Computed values

r2SCAN+rVV10 run on Ge(111) with every top Ge atom bearing a single H, etch step (*Ge)SiI3 + I(g) → *Ge• + SiI4(g) (I• breaking the last Si-Ge back bond, from the Si side), 1.25 nm² cell finished: interatomic Si-I distance in the activated complex (bond made by the reaction) = 3.11 Å, silicon-germanium distance in the transition-state geometry, for the bond that breaks = 2.50 Å, lower-bound estimate of the imaginary harmonic frequency at the transition state = 128 cm^-1